Simulation summary

* bare (111) face of copper, tetrakis(tert-butoxo)hafnium adsorbed on a full inhibitor layer of aniline (bound by aniline → C6H6N* + ½ H2; 5.4 per nm²), 1.48 nm² slab cell, gas phase at 10 Pa: transition-state theory on r2SCAN+rVV10 (remark: not checked against measurements; with estimated vibrations) log10 of the equilibrium fractional coverage of the molecular (non-dissociated) precursor state at 250 °C, ignoring its reactions -10.9
* monoclinic (P21/c) HfO2 with V on 12.5% of the cation sites and N on 6.25% of the anion sites, stress-free, one quasi-random Hf28V4O60N4 cell: r2SCAN+rVV10 monoclinic cell angle 99.1 °, average volume per cation 33.92 Å³
* hydroxylated α-Al₂O₃(0001) slab carrying 15.3 bridging OH groups per square nanometer of surface, Al atom (in C3H9Al, which has no bond to the surface; bonded to 3 C) of the adsorbed product of the step O-SiMe3* + Al2Me6 → O-Al2Me5* + SiMe4 (earlier: SiMe3(NMe2) binds at O-H and loses NMe2 as HNMe2), 0.73 nm⁻² coverage: r2SCAN ΔSCF on r2SCAN+rVV10 geometries (remark: its lab check passed, but had no case like this; the product may have lower forms) ΔE_B(Al 2p3/2) relative to the substrate line -0.28 eV, initial-state contribution to the Al 2p3/2 core-level shift relative to the substrate peak -0.38 eV, screening component of the substrate-referenced aluminum 2p3/2 binding-energy shift 0.10 eV
* Hf₀.₅Zr₀.₅O₂ (polar orthorhombic Pca2₁) doped with Sr on 3.12% of the cation sublattice and charge-balanced by vacancies on 1.56% of O sites, (111) film, -3% epitaxial strain, one Zr₁₆Hf₁₅SrO₆₃ SQS supercell: DFT-PBEsol (remark: not checked against measurements) average low-frequency dielectric constant at constant strain 23.7, static dielectric constant perpendicular to the film plane at constant strain 25.8, orientationally averaged ε_∞ 5.29, static dielectric constant along the long a axis at fixed strain 20.0, b-axis static k value at fixed strain 24.1, static dielectric constant along the polar c axis at fixed strain 26.9
* *CH₃NCH₂ → *CH₃NCH + *H on the Al/Co-terminated CoAl(110) facet: r2SCAN+rVV10//rev-vdW-DF2 (remark: the same calculation in rev-vdW-DF2 missed its lab check; the slab's lower magnetic state isn't used) energy barrier for the surface reaction from the adsorbed initial state 0.05 eV, transition-state energy referenced to the vapor-phase reactant -2.31 eV
* the reactant complex of the gas-phase protolysis RuCl4 + CH3OH → Ru(CH3O)Cl3 + HCl, singlet: PW6B95-D3(BJ)//ωB97X-D3(BJ) (remark: not checked against measurements; a ground state's spin is unsure) enthalpy minus the summed enthalpies of the isolated reactants, all at 298 K -60.3 kJ mol⁻¹
* (101̄0) 180° domain wall in wurtzite Al₀.₉₁₇B₀.₀₈₃N, IDB* zigzag wall, one random alloy configuration, 216-site supercell: HSE06 on r2SCAN+rVV10 geometries (remark: not checked against measurements) domain wall formation energy per unit area 234 mJ/m², mean barrier for sideways motion of the flat domain wall by one step 507 mJ/m²
* amorphous AlOF, reaction Al(acac)* + 2 F* → Al vacancy + AlF2(acac)(g) at a top Al atom (originally bonded to 4 F and 2 O), for a reconstructed variant of the surface, lateral cell area 1.39 nm²: ωB97M-V//r2SCAN+rVV10 (remark: not checked against measurements; one site of one small amorphous model) E_des(etch product) 5.28 eV